Computed values

bare (111)-oriented copper surface, N atom (in C2H5N; bonded to 2 C, and to Cu of the surface) of the adsorbed product of the step NMe2* → MeN=CH2* + H* (earlier: NMe2 is adsorbed alone), coverage 1.14 per nm² by PBEsol ΔSCF on r²SCAN+rVV10 geometries (remark: its lab check passed, but had no case like this; the product may have lower forms) -> N 1s BE (vs. EF, one-point calibration to experiment) 399.16 eV